Simulation summary

1. WMoCuAl9 (space group P312): r2SCAN+SOC atomic volume 14.9 Å3/atom
2. ordered Ge0.5Si0.5 (space group Iba2): GFN1-xTB (tight binding) theoretical band-gap energy 0.00 eV [experimental value: Ge0.5Si0.5 (alloy, amorphous): optical gap = 1.43 eV (film, hydrogenated a-Si,Ge:H, about 50 at.% Ge, magnetron sputtered, Tauc plot)]
3. 312 MAX phase Ti3C2Ge, +1.6% isotropic strain within the (0001) plane: DFT (r2SCAN) basal-plane ρ_e-ph at 300 K 16.52 micro-ohm cm, c-axis resistivity due to electron-phonon scattering at 300 K 22.32 micro-ohm cm, electron-phonon coupling parameter 0.280, mean free path of electrons at 300 K 9.261 nm [experimental value: unstrained Ti3C2Ge (312 MAX phase, P63/mmc): resistivity = 28 μΩ cm (300 K); unstrained Ti3C2Ge (MAX phase, P63/mmc): resistivity = 28 μΩ cm (300 K, residual resistivity ratio 5.6)]
4. MgAg2GeSe4 (space group I-42m): hybrid DFT (HSE06) atomic volume 26.1 Å3/atom